{"formula": "MnO4Ti2 spinel", "case": "+1.5% uniaxial strain along [110]", "measured": "unstrained MnO4Ti2 (spinel, Fd-3m): density = 4.48 g/cm³ (X-ray density)", "xc": "GGA-PBEsol", "calculated density [g/cc]": 4.686, "mean nearest-neighbour distance [Å]": 1.995, "shortest bond length from Mn to its first coordination sphere [Å]": 1.978, "longest Mn bond length in the first coordination shell [Å]": 1.979, "mean transverse normal strain [%]": -0.552}
{"formula": "barium disulfide (BaS2)", "sg": "#15", "xc": "GGA-PBE", "wavenumber of the lowest-lying optical phonon at the Brillouin zone centre (negative if imaginary) [1/cm]": 64.80}
{"formula": "hafnium titanate (HfTiO4)", "sg": "#115", "xc": "GW (G0W0@PBE)", "theoretical E_g (direct) [eV]": 3.955}
{"formula": "Al5Nb", "sg": "#182", "xc": "RPBE", "remark": "doubtful", "average DOS within approximately ±0.4 eV of the Fermi level [states/eV per atom]": 0.508}
{"formula": "ReTe4Ti", "sg": "#187", "xc": "vdW-DF-cx", "average DOS within approximately ±0.2 eV of the Fermi level [states/eV per atom]": 0.702}
{"formula": "B2NP", "sg": "Cmm2", "case": "at 3 GPa", "xc": "r2SCAN+D3(BJ)", "longest B bond length in the first coordination shell [Å]": 1.543, "volume change [%]": -7.927}
{"formula": "Ag2MnNiO4", "sg": "C2/c", "xc": "PBE+U", "total magnetic moment per atom [μB/atom]": 0.31}
{"formula": "reidite (ZrSiO4)", "sg": "I41/a", "xc": "GGA-PBEsol", "theoretical E_g (direct) [eV]": 4.224}
{"formula": "Al2Co2Ti", "sg": "#139", "xc": "GGA-PBE", "bulk modulus [GPa]": 141}
{"formula": "wurtzite MnO", "sg": "P63mc", "case": "spins ferromagnetic", "measured": "MnO (Fm-3m): band gap = 3.7 eV", "xc": "GGA-PBE", "theoretical VBM–CBM gap [eV]": 0.00}
{"formula": "CuLaMo2O8", "sg": "#82", "case": "at 4 GPa", "xc": "GGA-PBEsol", "cell volume per atom [A^3/atom]": 12.2}
{"formula": "BaCaO6Ti2", "sg": "#44", "xc": "MACE-MPA-0 (machine-learned potential)", "cell volume per atom [A^3/atom]": 12.8}
{"formula": "fluorite-type CoSi2", "sg": "Fm-3m", "case": "at 3 GPa", "xc": "GGA-PBE", "average DOS within approximately ±0.2 eV of the Fermi level [states/eV per atom]": 0.346, "average v_F [10⁵ m/s]": 7.420}
{"formula": "HfTi", "sg": "#166", "xc": "GGA-PBE", "average DOS within approximately ±0.2 eV of the Fermi level [states/eV per atom]": 1.613, "average v_F [10⁵ m/s]": 3.783}
{"formula": "NbS8Sb2Ta", "case": "free-standing 2D crystal", "xc": "HSE06+D3(BJ)-ATM", "electron work function [eV]": 5.62}
{"formula": "C6Si5Ti", "sg": "#157", "xc": "GFN1-xTB (tight binding)", "theoretical VBM–CBM gap [eV]": 1.08}